Simulation summary

1. Ba2ZnBi2 (space group Ibam), -1.5% biaxial strain in the (010) plane: PBE maximum first-shell bond length around zinc 2.878 Å, out-of-plane strain normal to (010) 0.717 %
2. Ba3HfSn2O9 (space group P4/mmm, tetragonal): SevenNet-0+D3(BJ) (machine-learned potential) cell volume per atom 14 Å³/atom
3. LiScAs2O7 (space group C2, monoclinic): GW (G₀W₀@PBEsol) theoretical band-gap energy 5.9 eV
4. BN (space group P-6m2), started as P-6m2: rev-vdW-DF2 a 2.511 Å, cell length c 6.477 Å, D_calc 2.331 g/cm³, average nearest-neighbor distance 1.449 Å, shortest interatomic distance involving B 1.449 Å; vs observed: a = 2.504, c = 6.674 Å (α-BN, graphite type); BN (cubic, F-43m): density = 3.48 g/cm³ (theoretical full density)
5. NiZn (space group Pm-3m, cubic), on the lattice of AgZn: PBEsol (remark: without LO-TO splitting) highest phonon wavenumber at q = 0 (without LO–TO splitting) 122 1/cm
6. CaPbTi2O6 (space group P4/mmm), at 8 GPa: r2SCAN theoretical band-gap energy 2.4 eV
7. TaAg3 (space group Pm-3m, cubic), +1.5% uniaxial strain along [111]: PBE DOS near EF (about ±0.2 eV) 1.881 states/eV per atom, axial stress under uniaxial loading (tensile positive) 1.665 GPa
8. Cu2Sc2S3Se (space group C2, monoclinic), at 1.5 GPa: revPBE theoretical band-gap energy 1.2 eV